DFT results

We ran DFT-LDA on Mo<sub>3</sub>NbTaTi (space group Cmm2) and found that its lattice constant a is 3.168 Å, its lattice constant b is 4.533 Å, its lattice constant c is 13.13 Å, its density is 10.74 g/cm³, its mean distance to the nearest neighbour is 2.686 Å and its shortest distance between two atoms is 2.645 Å.

We ran GGA-PBEsol on the ZnMgSe<sub>2</sub>(11-20) surface (space group P3m1) (10.2 Å thick) and found that its calculated smallest direct gap is 2.263 eV.